Simulation summary

Calculations on MoCl5 adsorbed on bare θ-TaN(0001), ending in Ta (coverage 1.12 per nm², reacted: split into MoCl2 (on Ta) and 3 × Cl (on Ta), 3 Mo-Cl bonds opened) with vdW-DF2 (remark: the surface is metastable, as it has a lower form) yield a shortest Mo-Ta bond length between adsorbate and surface of 2.60 Å.